Calculated properties

According to DFT-r2SCAN, interstitial C at the asymmetric 52.2° grain boundary (3 -4 0)/(2 -11 10) (Σ75) in bcc W (site ranked 70 of 135 from the most stable by a learned potential, 0.66 solute atoms per nm²) has a smallest distance between an carbon atom and any tungsten atom of 2.01 Å, a Q_Bader of solute C of -1.71 e and a carbon solute atomic volume from Voronoi tessellation of 10.0 Å^3.